Simulation summary

Crystal, Space group, Case, Theory, Remark, Result
Ge, Fd-3m, "interstitial Ar at the coherent twin boundary on (111), charge 0, relative to its lowest site in the bulk", PBEsol on rescaled r2SCAN geometries (VASP), not checked against measurements, "site energy ΔE for 6-fold Ge coordination, 0.0 Å from the central plane of the planar defect -1.296 eV"
GaAs, F-43m, "Si on As's site at the coherent twin boundary on (111), a rotation twin, charge -1, relative to its site in the bulk on the polar fault's lower-energy side", r2SCAN (VASP), not checked against measurements; uncertain by about 0.005 eV from the potential step across the fault, "site energy ΔE in a hexagonal (h) stacking environment, 1.2 Å from the centre of the planar defect towards the cation-terminated face 0.020 eV; E_site (cubic stacking, 2.1 Å from the fault midplane toward the anion face) 0.007 eV; site energy at 4.5 Å from the fault center toward the cation face (cubic stacking) -0.001 eV; E_site (cubic stacking, 5.3 Å from the fault midplane toward the anion face) 0.000 eV"